Formula, Symmetry, System, Functional, Remark, Result
Ca6FeN5, P63/mcm, "neutral Fe-on-Ca antisite (FeCa), 24-atom cell", HISS, -, M_tot per cell 10 μB; maximum atom-resolved spin moment 3.343 μB
Ca2SiTe2Se2, Cmmm, -, r²SCAN, -, formation energy -1.06 eV atom⁻¹
Sr3Pd4Bi2Sb2, P-3m1, "substitutional Pb impurity at the Bi site (PbBi), 1 in 8", r²SCAN+rVV10, -, substitutional energy -0.05 eV
Ag4In5, C2/m, "(100) slab, 5.0 Å film", r²SCAN, -, E_surf 0.64 J/m2
Cd2Ge2PAs3, C2, -, GGA-PBEsol, -, volume 24.3 Å³/atom
Li4Ca3Si2N6, C2/m, "neutral vacant Li site (VLi), 30-atom cell", r²SCAN, -, average outward displacement of the defect's nearest neighbors -0.016 Å; largest atomic shift in the host crystal 0.484 Å
Sr2MnSi2O7, P-421m, "neutral Si-on-Mn antisite, 48-atom cell, from the pure elements", r²SCAN+rVV10, doubtful: it includes the strain energy of another functional's geometry, ΔE_f 2.73 eV
Cr3Rh7, C2/m, "(100) surface, 13.2 Å film", r²SCAN, not the ground state; doubtful: a reported test of magnetic order or of stability may not show what is said of it, net magnetization 0.61 μ_B/atom
Cu5Al4, I4/mmm, "(110) slab, 22.2 Å film", GGA-PBEsol, doubtful, DOS near E_F (about ±0.2 eV) 0.328 states/eV per atom
TaSnSe2, P-6m2, "(11-20) slab, 8.5 Å film", HSE, -, WF 4.21 eV
TiSn3S5Se3, P1, "neutral Sn vacancy (site 1 of 3), 24-atom cell, from the pure elements", optB88-vdW, doubtful: it includes the strain energy of another functional's geometry, ΔE_f 2.61 eV
rock salt CdSe, -, "substitutional Ge impurity at the Se site (GeSe), 1 in 16", TM, doubtful: it includes the strain energy of another functional's geometry, substitutional energy 3.09 eV
ZnSb2Te, R3m, "substitutional I impurity at the Te site (ITe), 1 in 7", MACE-MPA-0+D3(BJ) (machine-learned potential), -, substitutional energy -0.62 eV
Sc2CoAl3, P63/mmc, "Ni substituting for Co, 25% Ni", HSE12s, -, DOS near E_F (about ±0.4 eV) 0.476 states/eV per atom
ZrSiO4, I41/amd, "Na substituting for Si, 1 in 6", DFT-LDA, doubtful: it includes the strain energy of another functional's geometry, substitutional energy 11.67 eV
TiNiCu2, -, "(001)-cut slab, about 10 Å thick ({001} on the underlying tetragonal axes), with Ag for the outermost Cu", TM, -, theoretical band gap E_g 0.00 eV
LaMn2Al2C, P4/mmm, "neutral Al interstitial (Al(i)), 24-atom cell", DFT-LDA, -, DOS near E_F (about ±0.4 eV) 0.664 states/eV per atom; near-E_F spin polarization -5.81 %; M_tot per cell 5.873 μB; maximum atom-resolved spin moment 1.437 μB
V2Se, P4/nmm, "ultrathin sheet, 1 layer", rVV10, -, formation energy -0.33 eV atom⁻¹
CaBiTeSeBr, C2/m, -, PBEsol+D3(BJ), doubtful: it includes the strain energy of another functional's geometry, formation energy -1.10 eV atom⁻¹
H3CdSI3, P1, "ultrathin sheet, 1 layer", GAM, doubtful: it includes the strain energy of another functional's geometry, formation energy -0.34 eV atom⁻¹
Sc2ZrIr9, P4/mmm, "neutral vacant Ir site (VIr) (site 1 of 4), 24-atom cell, from the pure elements", N12, doubtful: it includes the strain energy of another functional's geometry, ΔE_f 2.85 eV
ErPdAsP, P4/nmm, "(100) slab, 3.9 Å film", MACE-MPA-0 (machine-learned potential), -, E_surf 1.00 J/m2
HfZrCS, R3m, "(11-20) slab, 5.0 Å film", r²SCAN+rVV10, -, DOS near E_F (about ±0.2 eV) 0.438 states/eV per atom
CoNi3Cu2, P-3m1, "(0001) slab, 18.2 Å film", GGA-PBEsol, -, net magnetization 0.56 μ_B/atom
FeMoO4, F-43m, "neutral vacant Fe site (VFe), 24-atom cell", r²SCAN, -, DOS near E_F (about ±0.4 eV) 0.181 states/eV per atom; near-E_F spin polarization -100 %; M_tot per cell 14 μB; maximum atom-resolved spin moment 3.726 μB
CrZn6, I4/mmm, "substitutional Al impurity at the Zn site (AlZn) (site 1 of 2), 1 in 24", r²SCAN, -, DOS near E_F (about ±0.4 eV) 0.325 states/eV per atom; near-E_F spin polarization -3.89 %; M_tot per cell 0.427 μB; maximum atom-resolved spin moment 2.932 μB
Ra2GeO4, I4/mmm, "(001) slab, 6.7 Å film", GGA-PBEsol, -, E_surf 0.25 J/m2
2H-CuAlO2, P63/mmc, "substitutional Ge impurity at the Cu site (GeCu), 1 in 8", MS0, doubtful: it includes the strain energy of another functional's geometry, substitutional energy 0.66 eV
BeCu2SiS4, I-42m, -, RS-DDH, -, theoretical largest gap near E_F 2.770 eV; theoretical E_gap (HOMO-LUMO) 2.770 eV
ZnTiO3, Cmc21, "(010) slab, 13.7 Å film", GGA-PBEsol, -, ionization potential 6.35 eV
Ni5Al2Ge, C2/m, "substitutional Si impurity at the Al site (SiAl), 1 in 8", HSE, -, substitutional energy 0.13 eV
Ta3W2Mo3, Immm, -, r²SCAN, -, theoretical band gap E_g 0.00 eV